La6Ge2VS14 (P3) | r²SCAN | energy above hull: 0.0 meV/atom | cohesive energy: 5.29 eV/atom | density: 4.51 g/cm³
LaCuTe2 (P21/c) | r2SCAN+rVV10 | electrons per atom (filled shells, La 5d): 1.9 | electrons per atom (filled shells, La 4f): 0.2 | band centre from the valence band top (filled shells, La 4f): -1.67 eV | electrons per atom (filled shells, Cu 3d): 9.8 | band centre from the valence band top (filled shells, Cu 3d): -2.49 eV | electrons per atom (filled shells, Te 5s): 1.7
KTaMoO$_{6}$ (P3) | HSE | computed least direct gap: 4.66 eV | computed band gap with spin-orbit coupling: 4.62 eV | computed least direct gap with spin-orbit coupling: 4.62 eV
Fe$_{3}$Cr$_{2}$Si$_{3}$O$_{12}$ (Cc) | HSE | computed band gap: 3.8 eV